When a freestanding (010)-oriented HfO$_2$ thin film 6 cation layers thick, cut from the ferroelectric orthorhombic Pca2_1 phase (polar axis along c, 4 H$_2$O adsorbed on each surface per 26 Å² cell) is calculated with LDA on r2SCAN+rVV10 geometries (remark: not checked against measurements), the energy measured from the monoclinic (P21/c) bulk and a reservoir of free H$_2$O at 0 K is -459.8 meV per cation and the parent bulk phase energy with the monoclinic (P21/c) bulk set to zero is 48.6 meV per cation. We ran one-shot HSE06 on r2SCAN+rVV10 orbitals and geometries on a free-standing (-111) film of 5 cation layers cut from monoclinic (P21/c) Hf0.5Zr0.5O2 (Hf and Zr in alternate planes, with 4 H2O taken up on each face per 44 Å² cell) (remark: not checked against measurements) and found that its energy measured from the monoclinic (P21/c) bulk and a reservoir of free H$_2$O at 0 K is -82.1 meV per cation. When an isolated slab with 6 metal-atom layers built from bulk P21/c ZrO$_2$ in the (001) orientation (H$_2$O adsorbed on both faces, 2 per 27 Å² on each) is calculated with one-shot HSE06 on r2SCAN+rVV10 orbitals and geometries (remark: not checked against measurements), the energy measured from the monoclinic (P21/c) bulk and a reservoir of free H$_2$O at 0 K is 7.3 meV per cation.